Computed values

When AlMe3 adsorbed on amorphous SiO2 with 2.1 OSiMe3 and 2.1 OH per nm² (coverage 0.69 per nm², intact) is calculated with CCSD(T)-corrected RPA+rSE//r2SCAN+rVV10 (remark: not checked against measurements; distant slab atoms move, so it may depend on the cell's size; one small patch, and a learned potential made the glass; counts from the monomer, though the vapour can be largely dimers; the surface is metastable, as it has a lower form), the adsorption energy, defined as E(adsorbate/surface) − E(surface) − E(free adsorbate) is -1.08 eV. We ran r2SCAN+rVV10 on hexafluoroacetylacetone (enol) adsorbed on Si(100)-(2×1), with one OH and one H on each dimer, and every OH on the same side of the row (coverage 0.85 per nm², intact) (remark: not checked against measurements; at best metastable, as a reacted form is lower in r2SCAN+rVV10) and found that its adsorption energy, defined as E(adsorbate/surface) − E(surface) − E(free adsorbate) is -0.67 eV. We ran ωB97M-V//r2SCAN+rVV10 on SiMe3(NMe2) adsorbed on amorphous HfO2 with 6.7 F per nm² (coverage 0.84 per nm², intact) (remark: not checked against measurements; one small patch, and a learned potential made the glass; the surface is metastable, as it has a lower form) and found that its adsorption energy, defined as E(adsorbate/surface) − E(surface) − E(free adsorbate) is -1.67 eV. We ran r2SCAN+rVV10//rev-vdW-DF2 on CH2CHCHCO(ads) on Ru(0001) (remark: the same calculation in rev-vdW-DF2 missed its lab check) and found that its energy of adsorption (negative = exothermic) is -3.75 eV and its formation energy w.r.t. CH4(g) + H2O(g) + H2(g) is 3.43 eV. When adsorbed TiBr4 on β-Si3N4(0001) with surface densities of 6.0 nm⁻² NH2 and 6.0 nm⁻² NH (coverage 0.67 per nm², intact) is calculated with HSE06-D3//r2SCAN+rVV10 (remark: not checked against measurements), the adsorption energy, defined as E(adsorbate/surface) − E(surface) − E(free adsorbate) is -1.22 eV. We ran rev-vdW-DF2//r2SCAN+rVV10 on atomic O adsorbed on hydroxylated α-Al2O3(1-102), with 4.1 terminal OH and 4.1 bridging OH per nm² (coverage 0.82 per nm²) (remark: not checked against measurements; a bond of the surface opens) and found that its adsorption energy, defined as E(adsorbate/surface) − E(surface) − E(free adsorbate) is -2.85 eV and its ΔE_ads relative to ½ O2(g) is 0.23 eV. We ran rev-vdW-DF2 on atomic Cl adsorbed on Mo(321) (remark: this method missed its lab check) and found that its energy of adsorption (negative = exothermic) is -4.70 eV and its formation energy ΔEf with respect to gaseous HCl and H2 is -2.42 eV.